CoMnFeS4 (cobalt manganese iron sulfide) (space group No. 91) was studied in r²SCAN, where its energy of formation equals -0.65 eV per atom. Within HSE, PbBiInCl6 (space group P-31c) is found to have a theoretical least direct gap of 2.89 eV, a theoretical band gap with spin-orbit coupling of 2.07 eV and a theoretical least direct gap with spin-orbit coupling of 2.07 eV. Within r2SCAN+U+rVV10, K2Ni(CO3)2·4H2O (space group P21/c) is found to have a bulk modulus of 32 GPa. Within r²SCAN, the Li-Ce-In compound LiCe2In3 (space group No. 194) is found to have a states at the Fermi level per eV per atom of its element (Ce 5d) of 0.73, a states at the Fermi level per eV per atom of its element (Ce 4f) of 0.51, a states at the Fermi level per eV per atom of its element (In 5s) of 0.032 and a states at the Fermi level per eV per atom of its element (In 5p) of 0.34.